Calculated properties

the gas-phase dissociative electron attachment e⁻ + CoCp(chd) → Co(chd)⁻ + Cp, chd: 1,3-cyclohexadiene / PBE0-D3(BJ)//ωB97X-D3(BJ) (remark: not checked against measurements; the double hybrid and the other functionals disagree; a ground state's spin is unsure) / thermochemical threshold at 0 K: 3.49 eV
the gas-phase dissociative ionization e⁻ + BMe3(thf) → BMe3 + THF⁺ + 2 e⁻, thf: tetrahydrofuran / B2GP-PLYP-D3(BJ)//ωB97X-D3(BJ) (remark: not checked against measurements) / thermochemical threshold at 0 K: 9.61 eV
the gas-phase dissociative ionization e⁻ + nacnac → CH3NCCHC(CH3)NCH3⁺ + CH3 + 2 e⁻, parent molecule: the neutral radical of the N,N'-dimethyl-2,4-pentanediiminato ligand / CCSD(T)//ωB97X-D3(BJ) (remark: not checked against measurements) / thermochemical threshold at 0 K: 9.03 eV
the gas-phase dissociative electron attachment e⁻ + SeMe(NEt2) → Se(NEt2)⁻ + CH3 / PBE0-D3(BJ)//ωB97X-D3(BJ) (remark: not checked against measurements) / thermochemical threshold at 0 K: 0.76 eV